* In₄GaAl₂P₇ [Imm2, No. 44], neutral Ga_{Al} (site 1 of 2), cell size N_atoms = 28: DFT (PBEsol) theoretical maximum gap around the Fermi energy 1.075 eV, theoretical HOMO-LUMO gap 1.075 eV
* ordered Cd₀.₂₅Hg₀.₂₅Zn₀.₅Te [Amm2, No. 38]: r2SCAN-L theoretical maximum gap around the Fermi energy 0.654 eV, theoretical HOMO-LUMO gap 0.654 eV